| Compound | System | Theory | Remark | Result |
|---|---|---|---|---|
| AlH(Me-amd) adsorbed on Al-terminated NiAl(100) | Me-amd: N,N'-dimethylacetamidinate | rev-vdW-DF2 | - | work function change on adsorption (one adsorbate per 1.0 nm²) -0.33 eV; highest harmonic wavenumber of the adsorbate 3001 cm-1 |
| CH2C on the Al-terminated (110) surface of Al3Ti precovered with 10.7 C/nm² | surface cell area 1.4 nm² | rev-vdW-DF2 | the surface itself rearranges; the layer rearranges into a lower form than its reference; the layer has a lower arrangement that the search missed; may include a further rebuilding of the surface | work function change on adsorption -0.24 eV; highest harmonic wavenumber of the adsorbate 2956 cm-1 |
| atomic H adsorbed on Al-terminated γ-TiAl(110) precovered with 19.0 Ti per nm² | surface cell area 1.37 nm² | rev-vdW-DF2 | the surface itself rearranges; the layer rearranges into a lower form than its reference | work function change on adsorption 0.00 eV; highest harmonic wavenumber of the adsorbate 1038 cm-1 |